## MgMoN2 (P-6m2)
r2SCANh results
theoretical Eg: 0.80 eV

## Lu4Zr3O12 (P-1)
hybrid DFT (HSE06) results
theoretical Eg: 5.84 eV

## LiIrGaAl (F-43m)
hybrid DFT (HSE06) results
theoretical Eg: 0.00 eV

## GeSi2C3 (Cmc2_1)
HSE06+D3 results
theoretical Eg: 3.21 eV